Computed values

## CoPt2Si6 (P-3m1)
GGA-PBEsol results
compression modulus: 171 GPa

## MgCd5S2Te4 (P3m1)
HISS results
remark: without LO-TO splitting
highest-frequency Γ mode without LO–TO splitting: 371 cm⁻¹